Computed values

Mg₂Cd₃S₅ (magnesium cadmium sulfide) (#166) by SG4 → calculated widest gap near the Fermi level 1.028 eV, calculated gap between filled and empty levels 1.028 eV
YNi₂B₂C (#139), neutral point defect V_C, 30-atom cell by DFT (r2SCAN) → mean outward shift of the defect site's first shell of neighbours 0.158 Å, largest shift of a host atom 0.158 Å
Sb₄STe₅ (#8), two-dimensional crystal, 1 layer by rVV10 (remark: doubtful) → hole mass (harmonic mean over directions) 0.282 m_e
Rb₂CaMgSb₂ (rubidium calcium magnesium antimonide) (#115), neutral point defect V_Sb, 24-atom cell by DFT (r2SCAN) → mean outward shift of the defect site's first shell of neighbours -0.094 Å, largest shift of a host atom 0.227 Å
ThAu₂Si₂ (thorium gold silicide) (#139) by DFT (r2SCAN) → energy of formation -0.58 eV per atom
Mg-Ir-Rh-Al compound MgIrRhAl (#216), neutral point defect V_Mg, 32-atom cell by HSE12s → density of states within about 0.4 eV of the Fermi level 0.288 states/eV per atom
Ga₂Al₂As₃Sb (#156) by DFT (r2SCAN) → lattice constant a 4.085 Å, lattice constant c 13.46 Å
SrAg₆As₂ (strontium silver arsenide) (#123), neutral point defect V_Sr, 36-atom cell, from the pure elements by DFT (PBEsol) (remark: doubtful) → defect formation energy 3.64 eV
Fe-Al compound Fe₃Al₅ (#123), (110) slab, 6.2 Å film by DFT (PBEsol) → density of states within about 0.2 eV of the Fermi level 0.857 states/eV per atom, spin polarisation near the Fermi level -58.88 %, largest spin moment on one atom 1.698 μB
Ba₂Sn₃O₈ (barium tin oxide) (#12) by hybrid DFT (HSE06) → calculated band gap 3.91 eV
K₂ScRuO₆ (potassium scandium ruthenium oxide) (#225), point defect La_Sc, 1 in 4 by AM05 (remark: doubtful: it includes the strain energy of another functional's geometry) → substitution energy 1.64 eV
Mg₄ScSe₅ (magnesium scandium selenide) (#139), (110) slab, 10.8 Å film by SOGGA (remark: doubtful: it includes the strain energy of another functional's geometry) → surface energy 0.48 J/m²